DFT results

At the r2SCAN meta-GGA level, an O atom (bonded to 3 In; 2.97 Å from the defect) at an O vacancy (charge +2; the missing O was bonded to 3 In and 1 Zn; nearest metals In at 2.3 Å, In at 2.3 Å, Zn at 2.5 Å, In at 2.5 Å and Ga at 3.4 Å) in amorphous In-Ga-Zn-O (In:Ga:Zn = 3:2:1) (remark: such values missed their lab check; a learned potential made the glass; includes a lasting rearrangement of the glass; the sign means little, as η is near 1) shows a C_Q(¹⁷O) of -3.99 MHz and an asymmetry η$_{Q}$ of the quadrupole coupling tensor of 0.95. At the HSE06 on r2SCAN geometries level, an O atom (bonded to 3 In and 1 Zn; 3.37 Å from the defect) at an O vacancy holding one H (charge -1; as H on metal; the missing O was bonded to 1 In and 2 Zn; nearest metals Zn at 1.8 Å, In at 1.9 Å, Zn at 1.9 Å, In at 3.1 Å and Ga at 3.5 Å) in amorphous In-Ga-Zn-O (In:Ga:Zn = 3:1:2) (remark: such values missed their lab check; a learned potential made the glass; it may ionize in a larger cell; metals trap two of the electrons, and in HSE06 such forms are almost never as stable as charge +1) shows a C_Q(¹⁷O) of 2.09 MHz. According to r2SCAN meta-GGA, an O atom (bonded to 2 Ga and 1 Zn at 1.82 to 1.92 Å) in amorphous Ga-Zn oxide (Ga:Zn = 1:1) (defect-free, quenched sample 3) (remark: such values missed their lab check; a learned potential made the glass) has a C_Q(¹⁷O) of 5.53 MHz and an asymmetry η$_{Q}$ of the quadrupole coupling tensor of 0.23. According to r2SCAN meta-GGA, an O atom (bonded to 2 In and 1 Ga; 3.70 Å from the defect) at interstitial H (charge -1; as H on metal; nearest metals In at 1.8 Å, In at 1.9 Å, Zn at 2.7 Å, Zn at 3.0 Å and In at 3.2 Å) in amorphous In-Ga-Zn-O (In:Ga:Zn = 2:1:1) (remark: such values missed their lab check; a learned potential made the glass; usually not the lowest form at this charge) has a C_Q(¹⁷O) of 3.65 MHz and an asymmetry η$_{Q}$ of the quadrupole coupling tensor of 0.60. According to HSE06 on r2SCAN geometries, an O atom (bonded to 1 Ga and 2 Zn; 2.14 Å from the defect) at an O vacancy with one H 4.0 Å away (charge -1; as H on metal; the missing O was bonded to 1 Ga and 2 Zn; the metals nearest to the vacant site are Zn at 1.4 Å, Zn at 1.7 Å, Ga at 2.1 Å, Ga at 3.1 Å and Zn at 3.2 Å) in amorphous Ga-Zn oxide (Ga:Zn = 1:2) (remark: such values missed their lab check; a learned potential made the glass; metals trap two of the electrons, and in HSE06 such forms are almost never as stable as charge +1) has a C_Q(¹⁷O) of 5.43 MHz. According to r2SCAN meta-GGA, an O atom (of a hydroxyl; neighbours In at 2.21 Å (which has 6 O), In at 2.23 Å (5 O); H at 0.986 Å; 0.99 Å from the defect) at an O vacancy holding two H (charge +2; as one H on metal and a hydroxyl; the missing O was bonded to 4 In; nearest metals In at 1.9 Å, In at 2.0 Å, In at 2.4 Å, In at 2.6 Å and In at 3.3 Å) in amorphous InZnO_x (In/Zn = 2/1) (remark: such values missed their lab check; a learned potential made the glass; includes a lasting rearrangement of the glass) has a C_Q(¹⁷O) of 5.75 MHz and an asymmetry η$_{Q}$ of the quadrupole coupling tensor of 0.72. At the LAK on r2SCAN geometries level, an O atom (bonded to 2 In and 2 Ga; 2.93 Å from the defect) at interstitial H (charge -1; as a hydroxyl; nearest metals Ga at 2.6 Å, Ga at 2.7 Å, In at 2.9 Å, Ga at 3.0 Å and Ga at 3.4 Å) in a-InGaZnO$_{4}$ (remark: such values missed their lab check; a learned potential made the glass; metals trap two of the electrons, and in HSE06 such forms are almost never as stable as charge +1; includes a lasting rearrangement of the glass) shows a C_Q(¹⁷O) of -1.86 MHz. At the LAK on r2SCAN geometries level, an O atom (bonded to 1 Ga and 2 Zn; 2.90 Å from the defect) at interstitial H (charge -1; as a hydroxyl; nearest metals Ga at 2.5 Å, Zn at 2.5 Å, Zn at 2.5 Å, Zn at 2.6 Å and Ga at 2.7 Å) in amorphous Ga-Zn oxide (Ga:Zn = 2:1) (remark: such values missed their lab check; a learned potential made the glass; metals trap two of the electrons; includes a lasting rearrangement of the glass) shows a C_Q(¹⁷O) of 3.87 MHz. At the LAK on r2SCAN geometries level, an O atom (bonded to 1 In and 3 Ga; 2.73 Å from the defect) at an O vacancy holding two H (charge +2; as one H on metal and a hydroxyl; the missing O was bonded to 3 Ga; nearest metals Ga at 1.9 Å, Ga at 2.2 Å, Ga at 2.3 Å, In at 3.5 Å and Ga at 3.7 Å) in amorphous InGaO_x (In/Ga = 1/5) (remark: such values missed their lab check; a learned potential made the glass) shows a C_Q(¹⁷O) of 4.08 MHz. According to LAK on r2SCAN geometries, an O atom (bonded to 2 In and 1 Ga; 3.27 Å from the defect) at an O vacancy (charge 0; the missing O was bonded to 1 In and 2 Ga; nearest metals Ga at 1.7 Å, In at 1.8 Å, Ga at 2.4 Å, Ga at 3.4 Å and Ga at 3.4 Å) in amorphous InGaO_x (In/Ga = 1/2) (remark: such values missed their lab check; a learned potential made the glass; it may ionize in a larger cell) has a C_Q(¹⁷O) of 4.43 MHz. At the HSE06 on r2SCAN geometries level, an O atom (bonded to 2 Ga and 1 Zn; 2.91 Å from the defect) at an O vacancy holding two H (charge 0; as two H on metals; the missing O was bonded to 1 Ga and 3 Zn; nearest metals Zn at 1.7 Å, Zn at 2.0 Å, Ga at 2.3 Å, Zn at 2.9 Å and Ga at 3.2 Å) in amorphous In-Ga-Zn-O (In:Ga:Zn = 1:3:2) (remark: such values missed their lab check; a learned potential made the glass; the sign means little, as η is near 1) shows a C_Q(¹⁷O) of -4.45 MHz. At the HSE06 on r2SCAN geometries level, an O atom (bonded to 3 Ga and 1 Zn; 3.09 Å from the defect) at an O vacancy holding one H (charge +1; as H on metal; the missing O was bonded to 2 Ga; nearest metals Ga at 1.8 Å, Ga at 2.4 Å, Zn at 2.7 Å, Ga at 2.9 Å and Zn at 3.0 Å) in amorphous In-Ga-Zn-O (In:Ga:Zn = 1:4:1) (remark: such values missed their lab check; a learned potential made the glass; the sign means little, as η is near 1) shows a C_Q(¹⁷O) of 1.14 MHz. According to r2SCAN meta-GGA, an O atom (bonded to 4 In; 3.98 Å from the defect) at interstitial H (charge -1; as a hydroxyl; nearest metals Ga at 2.3 Å, Ga at 2.6 Å, In at 2.6 Å, In at 2.9 Å and Ga at 3.1 Å) in amorphous InGaO_x (In/Ga = 1/1) (remark: such values missed their lab check; a learned potential made the glass; metals trap two of the electrons, and in HSE06 such forms are almost never as stable as charge +1; includes a lasting rearrangement of the glass; the sign means little, as η is near 1) has a C_Q(¹⁷O) of -1.61 MHz and an asymmetry η$_{Q}$ of the quadrupole coupling tensor of 0.91. According to r2SCAN meta-GGA, an O atom (bonded to 3 In; 3.14 Å from the defect) at an O vacancy with one H 3.7 Å away (charge -1; as H on metal; the missing O was bonded to 1 In, 1 Ga and 2 Zn; the metals nearest to the vacant site are Zn at 1.6 Å, In at 2.0 Å, In at 2.2 Å, Zn at 2.3 Å and Ga at 3.0 Å) in amorphous In-Ga-Zn-O (In:Ga:Zn = 4:2:3) (remark: such values missed their lab check; a learned potential made the glass; it may ionize in a larger cell; metals trap two of the electrons, and in HSE06 such forms are almost never as stable as charge +1) has a C_Q(¹⁷O) of 5.81 MHz and an asymmetry η$_{Q}$ of the quadrupole coupling tensor of 0.21. According to LAK on r2SCAN geometries, an O atom (bonded to 1 In and 3 Zn; 3.77 Å from the defect) at interstitial H (charge -1; as a hydroxyl; nearest metals Zn at 2.3 Å, Zn at 2.3 Å, Zn at 2.5 Å, Zn at 2.5 Å and In at 2.6 Å) in amorphous InZnO_x (In/Zn = 1/5) (remark: such values missed their lab check; a learned potential made the glass; it may ionize in a larger cell; metals trap two of the electrons, and in HSE06 such forms are almost never as stable as charge +1) has a C_Q(¹⁷O) of -1.04 MHz. At the HSE06 on r2SCAN geometries level, an O atom (bonded to 4 In at 2.12 to 2.25 Å) in amorphous In-Ga-Zn-O (In:Ga:Zn = 3:1:1) (quenched, defect-free, sample ID 8) (remark: such values missed their lab check; a learned potential made the glass; the sign means little, as η is near 1) shows a C_Q(¹⁷O) of -3.49 MHz. According to r2SCAN meta-GGA, an O atom (bonded to 1 In and 2 Ga at 1.83 to 2.23 Å) in amorphous In-Ga-Zn oxide (In:Ga:Zn = 2:1:3) (defect-free, quenched sample 4) (remark: such values missed their lab check; a learned potential made the glass) has a C_Q(¹⁷O) of 3.96 MHz and an asymmetry η$_{Q}$ of the quadrupole coupling tensor of 0.24. At the HSE06 on r2SCAN geometries level, an O atom (bonded to 1 In, 1 Ga and 1 Zn at 1.83 to 2.06 Å) in amorphous In-Ga-Zn oxide (In:Ga:Zn = 4:1:1) (defect-free, quenched sample 7) (remark: such values missed their lab check; a learned potential made the glass) shows a C_Q(¹⁷O) of 5.42 MHz. At the LAK on r2SCAN geometries level, an O atom (bonded to 1 Ga and 3 Zn; 3.01 Å from the defect) at interstitial H (charge +1; as a hydroxyl; nearest metals Zn at 2.3 Å, Ga at 2.5 Å, Zn at 2.5 Å, In at 2.7 Å and Ga at 2.9 Å) in amorphous In-Ga-Zn-O (In:Ga:Zn = 2:1:2) (remark: such values missed their lab check; a learned potential made the glass) shows a C_Q(¹⁷O) of 3.01 MHz. According to HSE06 on r2SCAN geometries, an O atom (bonded to 1 In, 1 Ga and 1 Zn; 3.61 Å from the defect) at interstitial H (charge -1; as H on metal; nearest metals Ga at 1.6 Å, In at 1.9 Å, Ga at 2.9 Å, In at 3.3 Å and Ga at 3.4 Å) in amorphous In-Ga-Zn oxide (In:Ga:Zn = 2:3:1) (remark: such values missed their lab check; a learned potential made the glass; usually not the lowest form at this charge; includes a lasting rearrangement of the glass) has a C_Q(¹⁷O) of 6.19 MHz. At the HSE06 on r2SCAN geometries level, an O atom (bonded to 2 Ga at 1.79 to 1.81 Å) in amorphous GaZnO_x (Ga/Zn = 5/1) (quenched, defect-free, sample ID 3) (remark: such values missed their lab check; a learned potential made the glass) shows a C_Q(¹⁷O) of -5.71 MHz. At the LAK on r2SCAN geometries level, an O atom (bonded to 3 Ga; 2.44 Å from the defect) at interstitial H (charge -1; as H on metal; nearest metals Ga at 1.6 Å, Ga at 1.9 Å, Ga at 2.9 Å, Ga at 3.0 Å and Ga at 3.4 Å) in a-Ga$_{2}$O$_{3}$ (remark: such values missed their lab check; a learned potential made the glass; usually not the lowest form at this charge; includes a lasting rearrangement of the glass) shows a C_Q(¹⁷O) of 6.00 MHz. At the LAK on r2SCAN geometries level, an O atom (of a hydroxyl; neighbours Zn at 2.01 Å (which has 3 O), In at 2.12 Å (5 O), In at 2.62 Å (7 O); H at 0.993 Å; 0.99 Å from the defect) at an O vacancy holding two H (charge +2; as one H on metal and a hydroxyl; the missing O was bonded to 1 In and 3 Zn; nearest metals Zn at 1.9 Å, Zn at 2.0 Å, In at 2.2 Å, Zn at 2.2 Å and Zn at 2.8 Å) in amorphous InZnO_x (In/Zn = 1/2) (remark: such values missed their lab check; a learned potential made the glass; the sign means little, as η is near 1) shows a C_Q(¹⁷O) of -4.82 MHz and an asymmetry η$_{Q}$ of the quadrupole coupling tensor of 0.96. At the HSE06 on r2SCAN geometries level, an O atom (bonded to 4 Zn at 1.93 to 2.03 Å) in amorphous GaZnO_x (Ga/Zn = 1/5) (quenched, defect-free, sample ID 4) (remark: such values missed their lab check; a learned potential made the glass; the sign means little, as η is near 1) shows a C_Q(¹⁷O) of 1.87 MHz. At the LAK on r2SCAN geometries level, an O atom (bonded to 2 In and 1 Ga; 3.28 Å from the defect) at an O vacancy with one H 3.2 Å away (charge -1; as H on metal; the missing O was bonded to 4 In; the metals nearest to the vacant site are In at 1.8 Å, In at 1.8 Å, In at 2.4 Å, In at 3.8 Å and In at 3.8 Å) in amorphous InGaO_x (In/Ga = 3/1) (remark: such values missed their lab check; a learned potential made the glass; metals trap two of the electrons, and in HSE06 such forms are almost never as stable as charge +1) shows a C_Q(¹⁷O) of 4.57 MHz. According to r2SCAN meta-GGA, an O atom (bonded to 4 In; 3.36 Å from the defect) at an O vacancy (charge 0; the missing O was bonded to 4 In; nearest metals In at 2.0 Å, In at 2.1 Å, In at 2.3 Å, In at 2.8 Å and In at 3.4 Å) in amorphous In2O3 (remark: such values missed their lab check; a learned potential made the glass; the structure isn't a minimum in HSE06; it may ionize in a larger cell) has a C_Q(¹⁷O) of -1.52 MHz and an asymmetry η$_{Q}$ of the quadrupole coupling tensor of 0.86. According to LAK on r2SCAN geometries, an O atom (bonded to 1 In and 3 Zn; 2.88 Å from the defect) at an O vacancy (charge +2; the missing O was bonded to 1 In and 3 Zn; nearest metals Zn at 2.3 Å, In at 2.3 Å, Zn at 2.6 Å, Zn at 2.7 Å and Zn at 2.7 Å) in amorphous InZnO_x (In/Zn = 1/3) (remark: such values missed their lab check; a learned potential made the glass) has a C_Q(¹⁷O) of 1.68 MHz. According to HSE06 on r2SCAN geometries, an O atom (bonded to 3 In at 2.10 to 2.15 Å) in amorphous InZnO_x (In/Zn = 5/1) (quenched, defect-free, sample ID 7) (remark: such values missed their lab check; a learned potential made the glass) has a C_Q(¹⁷O) of 2.87 MHz. According to r2SCAN meta-GGA, an O atom (bonded to 1 In and 2 Ga at 1.83 to 2.15 Å) in amorphous InGaO_x (In/Ga = 2/1) (quenched, defect-free, sample ID 8) (remark: such values missed their lab check; a learned potential made the glass) has a C_Q(¹⁷O) of 5.29 MHz and an asymmetry η$_{Q}$ of the quadrupole coupling tensor of 0.11.